| crystal | system | functional | remark | result |
|---|---|---|---|---|
| gaseous BCl2(AsH3) | name: (arsine)dichloroboron | B2GP-PLYP-D3(BJ)//ωB97X-D3(BJ) | not checked against measurements | vertical ionization energy 6.48 eV; adiabatic ionization energy 5.91 eV; vertical electron affinity 0.24 eV; adiabatic electron affinity 1.09 eV; anion vertical detachment energy 2.06 eV |
| gaseous GeFI | name: fluoroiodogermylene | ωB97M-V//ωB97X-D3(BJ) | - | vertical ionization energy 9.70 eV |
| gaseous SbHCl2 | name: dichlorohydridoantimony | B2GP-PLYP-D3(BJ)//ωB97X-D3(BJ) | not checked against measurements | vertical ionization energy 10.11 eV; adiabatic ionization energy (the cation is rearranged) 9.08 eV; vertical electron affinity 0.22 eV; adiabatic electron affinity 1.80 eV; anion vertical detachment energy 3.48 eV |
| gaseous AlH2(SH) | name: dihydrido(sulfanyl)aluminium | PBE0-D3(BJ)//ωB97X-D3(BJ) | not checked against measurements | vertical ionization energy 10.22 eV; adiabatic ionization energy 9.63 eV; adiabatic electron affinity 0.55 eV; anion vertical detachment energy 1.34 eV |
| gaseous RhO(OH)2 | name: dihydroxooxorhodium | PBE0-D3(BJ)//ωB97X-D3(BJ) | not checked against measurements | vertical ionization energy 10.07 eV; vertical electron affinity 1.67 eV |
| gaseous SiEtCl | name: chloro(ethyl)silicon | B2GP-PLYP-D3(BJ)//ωB97X-D3(BJ) | not checked against measurements | vertical ionization energy 8.69 eV; adiabatic ionization energy 8.27 eV; vertical electron affinity 0.65 eV; anion vertical detachment energy 1.04 eV |
| gaseous Al(vinyl)Cl | name: chloro(vinyl)aluminium | B2GP-PLYP-D3(BJ)//ωB97X-D3(BJ) | not checked against measurements | vertical ionization energy 7.84 eV; adiabatic ionization energy 6.94 eV; vertical electron affinity 1.08 eV; adiabatic electron affinity 1.59 eV; anion vertical detachment energy 1.99 eV |
| gaseous SbF5 | name: antimony pentafluoride | ωB97M-V//ωB97X-D3(BJ) | not checked against measurements; unsure, as CCSD(T) disagrees | vertical ionization energy 15.31 eV; vertical electron affinity 1.72 eV |
| gaseous CHF=CH | name: 2-fluorovinyl radical | B2GP-PLYP-D3(BJ)//ωB97X-D3(BJ) | not checked against measurements | vertical ionization energy 10.63 eV; adiabatic ionization energy (the cation is rearranged) 8.65 eV; vertical electron affinity 0.92 eV; anion vertical detachment energy 2.15 eV |
| gaseous Ir(EtCp)(C2H4) | name: (ethylcyclopentadienyl)(ethylene)iridium | r2SCAN-D4//ωB97X-D3(BJ) | not checked against measurements | vertical ionization energy 6.86 eV; adiabatic ionization energy 6.58 eV; vertical electron affinity 0.58 eV; adiabatic electron affinity 0.86 eV; anion vertical detachment energy 1.14 eV |
| gaseous BBr3(PMe3) | name: tribromo(trimethylphosphine)boron | PBE0-D3(BJ)//ωB97X-D3(BJ) | not checked against measurements | vertical ionization energy 8.92 eV; adiabatic ionization energy 8.65 eV; adiabatic electron affinity (the anion is in loosely held pieces) 0.50 eV; anion vertical detachment energy (the anion is in loosely held pieces) 3.19 eV |
| gaseous Mo(C4H6)(CO) | name: (butadiene)(carbonyl)molybdenum | CCSD(T)//ωB97X-D3(BJ) | not checked against measurements | vertical ionization energy 6.97 eV; vertical electron affinity 0.82 eV |